First-principles data

When Al$_{3}$SrSi [I4mm, tetragonal] is calculated with DFT-r2SCAN, the volume is 21.2 Å³ per atom.

We ran r2SCAN+D3(BJ) on Al$_{2}$In$_{2}$As$_{3}$N [Amm2, orthorhombic] and found that its volume is 21.5 Å³ per atom.